{"formula": "clean β-Ga₂O₃(010) surface", "case": "C atom (in C4H10AlO; bonded to 3 H and C; 3.2 Å above the adsorbate-free surface's top heavy atom) of reacted AlMe2(OiPr) (split into C4H10AlO (on Ga and O) and CH3 (on Ga)), coverage 0.73 per nm²", "xc": "r2SCAN on r2SCAN+rVV10 geometries", "remark": "the surface is metastable, as it has a lower form; other products may be lower", "ground-state QTAIM charge of C [e]": 0.01, "Bader charge on C in the core-hole state, including the charge of the hole [e]": -1.11, "change in adsorbate Bader electron population from the ground state to the core-hole state (overestimates electron transfer)": 0.13}
{"formula": "(101) surface of α-cristobalite SiO₂ with a single-silanol density of 4.9 nm⁻²", "case": "C atom (in C7H14HfN3; bonded to H, 2 C and Hf; one of 5 alike) of the adsorbed product of the step O-Hf(C5H5)(NMe2)2* + N2H4 → O-Hf(C5H5)(NMe2)(NHNH2)* + HNMe2 (earlier: HfCp(NMe2)3 binds at O-H and loses NMe2 as HNMe2), coverage 0.61 per nm²", "xc": "r2SCAN on r2SCAN+rVV10 geometries", "remark": "the product may have lower forms", "ground-state QTAIM charge of C [e]": -0.20, "Bader charge on C in the core-hole state, including the charge of the hole [e]": -1.27, "change in adsorbate Bader electron population from the ground state to the core-hole state (overestimates electron transfer)": 0.10, "range of initial-state C 1s core-level shifts among like atoms (max − min) [eV]": 0.18}
{"formula": "adsorbate-free Cu(111)", "case": "C atom (bonded to O and 3 C; one of 4 alike) of intact adsorbed Hf(OtBu)4, coverage 0.67 per nm²", "xc": "r2SCAN on r2SCAN+rVV10 geometries", "ground-state QTAIM charge of C [e]": 0.58, "range of initial-state C 1s core-level shifts among like atoms (max − min) [eV]": 0.06}
{"formula": "adsorbate-free Co(0001)", "case": "C atom (in C6H18N3Ti; bonded to 3 H and N; one of 6 alike) of the adsorbed product of the step Ti(NMe2)4 → Ti(NMe2)3* + NMe2*, coverage 1.19 per nm²", "xc": "r2SCAN on r2SCAN+rVV10 geometries", "remark": "the product may have lower forms; the hole is probably overscreened in this small cell; a charge-transfer final state, so the main line may lie higher", "Bader charge on C in the core-hole state, including the charge of the hole [e]": -0.76, "change in adsorbate Bader electron population from the ground state to the core-hole state (overestimates electron transfer)": 0.72}
{"formula": "bare anatase TiO2(101)", "case": "C atom (bonded to 3 H and C) of intact adsorbed EtCOOH, coverage 0.86 per nm²", "xc": "r2SCAN on r2SCAN+rVV10 geometries", "ground-state QTAIM charge of C [e]": 0.08, "Bader charge on C in the core-hole state, including the charge of the hole [e]": -1.09, "change in adsorbate Bader electron population from the ground state to the core-hole state (overestimates electron transfer)": 0.09}
{"formula": "clean TiN(100) surface", "case": "C atom (in C6H14N; bonded to H, N and 2 C; one of 2 alike) of the adsorbed product of the step SiH3* → SiH2* + H* (earlier: SiH3(NiPr2) dissociates at its bond to NiPr2), coverage 0.86 per nm²", "xc": "r2SCAN on r2SCAN+rVV10 geometries", "remark": "the product may have lower forms", "ground-state QTAIM charge of C [e]": 0.40, "range of initial-state C 1s core-level shifts among like atoms (max − min) [eV]": 0.06}
{"formula": "HfO₂(1̄11) (monoclinic, hydroxylated, 2.3 terminal OH nm⁻² + 2.3 bridging OH nm⁻²)", "case": "C atom (in C5H12CuSi; bonded to 2 H, C and Cu) of the adsorbed product of the step O-H* + Cu(hfac)(vtms) → O-Cu(vtms)* + Hhfac (vtms = vinyltrimethylsilane), coverage 0.76 per nm²", "xc": "r2SCAN on r2SCAN+rVV10 geometries", "remark": "the product may have lower forms", "ground-state QTAIM charge of C [e]": -0.23, "Bader charge on C in the core-hole state, including the charge of the hole [e]": -1.18, "change in adsorbate Bader electron population from the ground state to the core-hole state (overestimates electron transfer)": 0.22}
{"formula": "Si(100)-(2×1) with the dangling bond of every dimer atom saturated by one H", "case": "C atom (in C5HCuF6O2; bonded to 3 F and C; one of 2 alike) of the adsorbed product of the step Si-H* + Cu(hfac)2 → Si-Cu(hfac)* + Hhfac, coverage 0.85 per nm²", "xc": "r2SCAN on r2SCAN+rVV10 geometries", "remark": "the product may have lower forms", "ground-state QTAIM charge of C [e]": 1.85, "Bader charge on C in the core-hole state, including the charge of the hole [e]": 0.89, "change in adsorbate Bader electron population from the ground state to the core-hole state (overestimates electron transfer)": 0.18, "range of initial-state C 1s core-level shifts among like atoms (max − min) [eV]": 0.10}
{"formula": "4H-silicon carbide", "case": "magnesium–chlorine complex (MgSi–ClC), 4H polytype, charge +1, on the C site with 4 Si at 1.89 Å and the Si site with 4 C at 1.89 to 1.90 Å", "xc": "r2SCAN", "mean Bader charge on 3 C atoms at 2.5 Å from the defect centre [e]": -2.75, "mean Bader charge on 2 Si atoms at 2.8 Å from the defect centre [e]": 2.71, "atoms-in-molecules (AIM) charge of one silicon atom 2.9 Å from the defect's center [e]": 2.72, "atoms-in-molecules (AIM) charge of one carbon atom 3.3 Å from the defect's center [e]": -2.74, "mean Bader charge on 2 Si atoms at 3.6 Å from the defect centre [e]": 2.75, "atoms-in-molecules (AIM) charge of one silicon atom 3.7 Å from the defect's center [e]": 2.73}
{"formula": "bare monoclinic ZrO2(-111)", "case": "C atom (bonded to 3 H and Al; one of 2 alike) of intact adsorbed AlMe2(OiPr), coverage 0.75 per nm²", "xc": "r2SCAN on r2SCAN+rVV10 geometries", "ground-state QTAIM charge of C [e]": -0.79, "Bader charge on C in the core-hole state, including the charge of the hole [e]": -1.39, "change in adsorbate Bader electron population from the ground state to the core-hole state (overestimates electron transfer)": 0.13}
{"formula": "hydroxylated (0001) slab of hexagonal La₂O₃ (OH coverage: 10.0 nm⁻²)", "case": "C atom (in C6H6N; bonded to H and 2 C; one of 5 alike) of the adsorbed product of the step OH* + aniline → NHPh* + H2O, coverage 0.83 per nm²", "xc": "r2SCAN on r2SCAN+rVV10 geometries", "remark": "one of several forms of this termination; the surface is metastable, as it has a lower form; the product may have lower forms; a little less sure, as it converged slowly", "Bader charge on C in the core-hole state, including the charge of the hole [e]": -1.25, "change in adsorbate Bader electron population from the ground state to the core-hole state (overestimates electron transfer)": 0.15}
{"formula": "O(2×2)/Ru(0001) surface with hcp-site O at 1/4 ML coverage", "case": "C atom (in C13H17HfO; bonded to 3 H and C; 3.1 Å above the adsorbate-free surface's top heavy atom) of reacted Hf(MeCp)2Me(OMe) (split into C13H17HfO (on O) and CH3 (on Ru)), coverage 0.57 per nm²", "xc": "r2SCAN on r2SCAN+rVV10 geometries", "remark": "other products may be lower", "ground-state QTAIM charge of C [e]": -0.03, "Bader charge on C in the core-hole state, including the charge of the hole [e]": -1.14, "change in adsorbate Bader electron population from the ground state to the core-hole state (overestimates electron transfer)": 0.32}